Ga5Al3Sb8 in Cm / PET-MAD-S 1.6 (machine-learned potential) / K_0: 50 GPa
Tl5Cl3Br2 in C2/m, (0 1 0) surface plane, 4.4 Å film / hybrid DFT (HSE06) / mean distance to the closest neighbouring atom: 3.000 Å / film thickness measured between the outermost atomic centers: 2.724 Å / minimum atomic pair distance r_min: 2.889 Å
Ni2ZrGe2 in I4/mmm, (1 0 0) surface plane, 5.7 Å film / HSE12s (remark: doubtful: it includes the strain energy of another functional's geometry) / E_surf: 2.1 J/m^2
HgZn2SSe2 in P3m1, Hg_Zn (q = 0) center (next to 3 S and 1 Se), 24-atom cell, from the pure elements / DFT-PBEsol / energy of formation: 1.0 eV
Ag6InSn in P-6m2, neutral Sn interstitial, 24-atom cell / optB86b-vdW (remark: doubtful) / DOS within ~0.4 eV of E_F: 0.278 states/eV per atom
BaIrRh2In4 in C2/m / vdW-DF2 / DOS within ~0.4 eV of E_F: 0.571 states/eV per atom
Ba3Hf2VO9 in P-3m1, neutral vanadium self-interstitial, 30-atom cell / DFT (r2SCAN) / largest displacement magnitude among host-lattice atoms: 0.590 Å
UNi5 in F-43m / DFT (r2SCAN) / computed band gap: 0.0 eV
NbMo5Ir2 in P-4m2, V_Nb (q = 0) center, 32-atom cell / hybrid DFT (HSE06) / DOS within ~0.4 eV of E_F: 0.778 states/eV per atom
MgCd2ZnSe4 in P3m1, (11-20) surface plane, 10.5 Å film / DFT (r2SCAN) / computed minimum direct band gap: 2.208 eV
Ga4P3As in R3m, P_As (q = 0) center (site 1 of 2), 48-atom cell / hybrid DFT (HSE06) / computed largest E_g near the Fermi energy: 2.053 eV / computed E_gap (HOMO-LUMO): 2.053 eV; vs experiment: GaP0.75As0.25 (alloy, F-43m): band gap 2.12 eV (300 K, indirect, single-crystal epitaxial film, optical measurement)
InAlPAs in Cm, (010) surface, 10.2 Å film / sX-LDA / computed band gap: 1.3 eV